Simulation summary

r²SCAN+rVV10 with PBEsol's Born charges and ε∞ run on perovskite BaZrO3 with 2 Bi for Ba and 1 Ba vacancy in 8 formula units, lowest arrangement found, stress-free, space group P4mm, pseudocubic axes a ≤ b ≤ c, single domain at 0 K and fixed strain (remark: this method missed its lab check) finished: average static dielectric constant = 27.8, a-axis static dielectric constant = 28.4, static relative permittivity along the b axis = 28.4, static k value in the c direction = 26.5
DFT-r2SCAN run on interstitial H in amorphous In-Ta oxide (In:Ta = 5:1) (remark: a learned potential made the glass; not checked against measurements; the RPA puts such levels lower in energy; single trapped electrons weren't searched, and may be lower in hybrids) finished: standard deviation of ε(+1/-1) across sites (hydride only for q = -1) = 0.19 eV
PBEsol on r²SCAN+rVV10 geometries run on free-standing α-Al2O3(11-20) slab (corundum, R-3c) with 6 cation layers, indexed using lattice constants 4.8 × 4.8 × 13.0 Å, O-to-N exchange, 1 × (3 O out, 2 N in) per face per lateral cell of 36 Å² (remark: not checked against measurements) finished: surface energy (mean of both faces, relative to the crystal and free NH3 and H2O at 0 K) = 4.23 J/m², energy relative to the bulk α (corundum, R-3c) phase and free NH3 and H2O at 0 K = 782.2 meV per cation, reaction energy ΔE of the bare slab with NH3, giving off H2O, per 3 O removed and 2 N incorporated (ΔE < 0 favourable) = 4.603 eV, absolute difference in E_vac between the top and bottom surfaces = 0.00 eV
DFT-r2SCAN run on single O atom inserted into amorphous Pd80Si20, in one cell, at the most stable site, with nearby atoms Si 1.65, Pd 2.22, Pd 2.23, Pd 2.33 Å away (remark: a learned potential made the glass) finished: O net atomic charge (Bader partitioning) = -1.30 e, estimated partial volume per O atom = 8.7 Å3, maximum host-atom displacement (Pd atom) = 0.39 Å
r²SCAN+rVV10 run on La-substituted polar orthorhombic HfO2 with La on 6.25% of cation sites and 1.56% of the O sites vacant to compensate it, (111) film with εxx = εyy = +3% in the film plane, one Hf30La2O63 SQS supercell, homogeneous reversal via space group Pbcm, O atoms traversing the cation planes (remark: this method missed its lab check; real films switch at far lower fields) finished: intrinsic Ec from the steepest slope of the path (forward) = 19.4 MV/cm, intrinsic coercive field for backward switching, from the steepest slope of the energy path = 18.0 MV/cm
DFT-r2SCAN run on amorphous phase of In-Ga-Zn-O with 1:4:1 cation stoichiometry, Zn atom (bonded to 4 O; 2.73 Å from the defect) at an O vacancy (charge 0; the missing O was bonded to 2 Ga; nearest metals Ga at 1.7 Å, Ga at 1.7 Å, Zn at 2.7 Å, Ga at 2.9 Å and Zn at 3.1 Å) (remark: such values missed their lab check; a learned potential made the glass) finished: electric quadrupole interaction constant C_Q(⁶⁷Zn) = -21.0 MHz, η (EFG) = 0.68
DD-r²SCAN run on ordered Hf0.5Zr0.5O2 (space group Pc), substitutional Ti impurity at the Hf site (TiHf), total magnetic moment 1 μB for q = +1 and 0 μB for q = 0 (remark: the same atoms are lower as another defect; the host also self-traps holes; such values missed their lab check) finished: E_abs for hole photoemission to the valence band from q = +1 (vertical) = 2.33 eV
RPBE ΔSCF on r²SCAN+rVV10 geometries run on Ir(111)-(2×2)-O (θ = 1/4, fcc sites), Si atom (bonded to 3 H and Cl) of intact adsorbed SiH3Cl, adsorption density 0.98 nm⁻² (remark: its lab check passed, but had no case like this; at best metastable, as a reacted form is lower) finished: Si 2p3/2 binding energy (referenced to the Fermi level, calibrated to one measured line) = 101.13 eV
DFT-r2SCAN run on SiC (space group F-43m), Si-site Fe impurity at the Lomer edge dislocation with C core, Burgers vector 1/2⟨110⟩, line along ⟨110⟩, glide plane (001), core structure: 5/7 ring, one defect per 12.3 Å of line (remark: the crystal between the cell's cores is strongly sheared) finished: nearest-neighbor distance of Fe at the dislocation core, charge state -1 = 2.07 Å, q_Löwdin(Fe) at the dislocation core, defect charge q = -1 = 1.39 e, Hirshfeld magnetic moment of Fe at the dislocation core in charge state -1 = 3.83 μB, separation between the most favourable binding site and the centre of the dislocation core in charge state -1 = 3.1 Å, excess Voronoi volume of its most stable site in the clean dislocation core, for charge state -1 = 19.8 %
ωB97M-V/SMD//B3LYP-D4 run on the first transition state in the aqueous cleavage of the Si-N bond of Si(OSiH3)3-NHSiH3 (a cluster model of silicon oxynitride) by H2PO4⁻, 3 further explicit waters, etchant at 1 mol/L, associative path; at this point: Si-O forms finished: Wiberg bond index of the Si–N bond to the leaving group = 0.77, intrinsic atomic orbital (IAO) charge on the Si center = 1.83 e, IAO partial charge of the leaving nitrogen atom = -1.16 e, Wiberg bond index of the forming Si–O bond = 0.22
DFT-r2SCAN run on Mn diffusion along the Σ13 (510)[001] symmetric tilt grain boundary in fcc Cu (remark: this method missed its lab check) finished: segregation energy relative to the most stable site in bulk Cu (negative = favourable) = -0.60 eV
G0W0@ωB97X-D3(BJ)//ωB97X-D3(BJ) run on gaseous ZrF4(PMe3), name: tetrafluoro(trimethylphosphine)zirconium (remark: not checked against measurements) finished: ionization energy of occupied level 13, counted from the highest, degenerate levels grouped = 25.1 eV, ionization energy of occupied level 14, counted from the highest, degenerate levels grouped = 34.3 eV, ionization energy of occupied level 15, counted from the highest, degenerate levels grouped = 35.5 eV, ionization energy of occupied level 16, counted from the highest, degenerate levels grouped = 39.4 eV